First-principles data

We ran RPBE//rev-vdW-DF2 on the reaction Mo(PhEt)2* → Mo(cyclo[C(CHCH3)CHCHCHCHCH])(PhEt)* + H* on Mo(110) (PhEt: ethylbenzene) and found that its transition-state energy referenced to the vapor-phase reactant is 0.68 eV.
When the surface reaction BH2OC(CH3)(CHC(CH3)(O))_ads → acac_ads + BH2_ads on Ir(211) (acac: acetylacetonate) is calculated with r²SCAN+rVV10//rev-vdW-DF2 (remark: the same calculation in rev-vdW-DF2 missed its lab check; the barrier may be far too high, as the path may not begin at the reactant's lowest pose; the saddle is mainly another motion than the bond's breaking; further bonds break past the saddle), the transition-state energy referenced to the vapor-phase reactant is -2.46 eV.
When the dissociation of adsorbed O2 into 2 O adatoms on Rh(111) with CH2CHCH2 preadsorbed at 2.0 nm⁻² (1.01 nm² cell) is calculated with RPBE//rev-vdW-DF2 (remark: any barrier to entering the layer is left out), the transition-state energy referenced to the vapor-phase reactant is -0.86 eV.
When the reaction Ru(cymene)(chd)* → Ru(cyclo[CH2CHCHCHCHCH])(cymene)* + H* on Ru(0001) precovered with 3.8 NH per nm² (1.59 nm² cell, chd: 1,3-cyclohexadiene, cymene: p-cymene) is calculated with r²SCAN+rVV10//rev-vdW-DF2 (remark: the same calculation in rev-vdW-DF2 missed its lab check on clean surfaces' barriers; any barrier to entering the layer is left out), the transition-state energy referenced to the vapor-phase reactant is -0.57 eV.